Calculations on the (11-20) facet of TiVInC in P63mc (7.6 Å film) with GGA-PBEsol yield an electronic density of states near the Fermi level (within about 0.2 eV) of 0.684 states/eV per atom.